Computed values

compound  space group  method  ΔE_f [eV/atom]
hexagonal WVN2  P-6m2, #187  RPBE  -0.55